First-principles data

harmonic transition-state theory on optB88-vdW//rev-vdW-DF2 gives loss of the cyclic CCHCHCHCH ligand from adsorbed Mo(cyclo-CCHCHCHCH) to the Mo(111) surface, leaving Mo* (remark: the same calculation in rev-vdW-DF2 missed its lab check on barriers; the saddle has no imaginary mode on a rigid slab) a log10 of the forward rate constant in s⁻¹ at 200 °C of 5.0, a log10 of the forward rate constant in s⁻¹ at 300 °C of 6.3, a log10 of the forward rate constant in s⁻¹ at 400 °C of 7.3 and a log10 of the backward rate constant in site⁻¹ s⁻¹ at 300 °C and unit coverages of 7.9.